Simulation summary

wurtzite GaN with Zn on 8.33% of the cation sites and Si on 8.33% of the cation sites, (0001) film at +2% biaxial strain, one quasi-random Ga40Zn4Si4N48 cell, single domain by r²SCAN+rVV10 (remark: not checked against measurements) → piezoelectric modulus e33 1.00 C/m2, piezoelectric modulus e31 -0.24 C/m2, piezoelectric modulus e15 -0.19 C/m2, piezoelectric stress constant e31,f of a clamped thin film -0.49 C/m2
amorphous InGaZnO4 with a low mass density of 5.24 g cm⁻³, O atom (bonded to 2 In and 1 Zn; 3.49 Å from the defect) at interstitial H (charge -1; as a hydroxyl; nearest metals Zn at 2.5 Å, In at 2.7 Å, In at 2.7 Å, Zn at 3.1 Å and In at 3.3 Å) by HSE06 on r²SCAN geometries (remark: such values missed their lab check; a learned potential made the glass; it may ionize in a larger cell; metals trap two of the electrons, and in HSE06 such forms are almost never as stable as charge +1; includes a lasting rearrangement of the glass) → ¹⁷O quadrupole coupling C_Q (eQV_zz/h) 6.09 MHz
the gas-phase reaction [Sr(NMe2)2]2 → 2 Sr(NMe2)2 by PBE0-D3(BJ) (remark: not checked against measurements) → dissociation enthalpy ΔH at 298 K 251.0 kJ/mol, ΔS_rxn at 298 K and 1 bar 179 J/(mol K)
Si(100)-(2×1), with one H on each dimer atom, band of the Si-H stretch of SiH bonded to three Si (4 modes per cell) at the reacting site before the step Si-H* + SiCl4 → Si-SiCl3* + HCl, 1.2 nm² cell by PBEsol (remark: not checked against measurements; rough, from few k-points) → infrared intensity per cell, sum of the two in-plane polarizations 75 km/mol
Bi at the Cu/β-Si3N4 coincidence phase boundary, (111) plane of Cu against (0001) plane of β-Si3N4, optimal segregation site, A = 0.50 nm² per solute, coincidence lattice of 9:1 surface meshes, azimuthal rotation 0°, Si3N4 strained by -0.3% and -0.3% by r2SCAN (remark: an idealized interface, with no sites tried inside the Si3N4) → minimum Bi-Cu distance from the solute 2.58 angstrom, minimum Bi-N distance from the solute 3.20 angstrom, minimum Bi-Si distance from the solute 3.40 angstrom, net Bader charge of the Bi solute 0.25 e, Hirshfeld magnetic moment of the Bi solute 0.00 μ_B, Voronoi polyhedral volume of the Bi solute atom 15.7 Å3
antipolar o-HfO2 (201) film (Pbca, freestanding, 8 cation layers thick), pristine surface, indexed using lattice parameters 10.0, 5.2 and 5.0 Å by one-shot HSE06 on r²SCAN+rVV10 orbitals and geometries (remark: this method missed its lab check; the k-mesh can miss a band edge) → mean bulk-based ionization potential (IP) of the top and bottom surfaces 7.28 eV
CaF2 (Fm-3m, cubic), Ca monovacancy (V_Ca), global-minimum configuration found for each charge state by HSE06 (remark: not checked against measurements) → isotropic elastic dipole in charge state -2 with the Fermi level at the VBM (positive for lattice expansion) 9.7 eV
bare RuAl(110), surface Ru atom (bonded to 6 Al and 4 Ru, and to Si and Br of the adsorbate; 0.2 Å above the adsorbate-free surface's top heavy atom) beside reacted SiBr4 (split into BrSi (on Ru), 2 × Br (on Al and Ru) and Br (on Ru)), coverage 1.00 per nm² by r²SCAN on r²SCAN+rVV10 geometries (remark: other products may be lower) → ground-state QTAIM charge of Ru -1.62 e, final-state Bader charge of Ru, including the core-hole charge -1.49 e